With HSE06 on r2SCAN geometries, we obtain for an In atom (neighbours O at 2.03, 2.07, 2.09, 2.25 and 2.34 Å; nearest metal Ga at 3.22 Å; 5.47 Å from the defect) at an O vacancy holding one H (charge 0; as H on metal; the missing O was bonded to 1 Ga and 2 Zn; nearest metals Ga at 1.7 Å, Zn at 2.1 Å, In at 2.6 Å, Zn at 3.0 Å and Zn at 3.4 Å) in amorphous InGaZnO₄ (remark: not checked against measurements; a learned potential made the glass; this method's Ga and In couplings were 30 to 70% too small in two measured radicals; the isotropic part lacks core polarization; this form is never the stable one in HSE06) an A_iso(¹¹⁵In) of 127 MHz, an A_min(¹¹⁵In) (hyperfine principal value of smallest magnitude) of 124 MHz, a middle eigenvalue of the In-115 hyperfine matrix (ordered by magnitude) of 124 MHz and a principal ¹¹⁵In hyperfine coupling constant of greatest magnitude of 133 MHz.